Simulation summary

formula; space group; case; method; total net spin on aluminum atoms [electrons]; total net spin on nitrogen atoms [electrons]; total net spin on silicon atoms [electrons]; total net spin on titanium atoms [electrons]
β-Si3N4; No. 176; (Al_Si + Ti_Si) complex, charge state 0, total spin 1/2, approximate point group C1; r2SCAN on HSE06 geometries; 0.00; 1.01; -0.01; 0.00